Calculated properties

* wurtzite GaN, complex of a native nitrogen interstitial and iron at the gallium position, charge -1, spin 3/2, about Cs symmetry, nucleus: Ga with 4 N at 1.92 to 1.96 Å, 3.06 Å from the atom with the most spin, mean of 2 alike: r²SCAN on HSE06 geometries (remark: the isotropic part lacks core polarization; in a test radical the isotropic part was over 25% off the all-electron value) isotropic hf interaction constant a of ⁶⁹Ga 8.90 MHz, anisotropic part (A∥ − a_iso)/2 of the ⁶⁹Ga hyperfine interaction 0.87 MHz